First-principles data

Compound	Symmetry	Method	States at the Fermi level [per eV per atom]
ZnAu3Cu6	P21/m, No. 11	DFT (r2SCAN)	0.28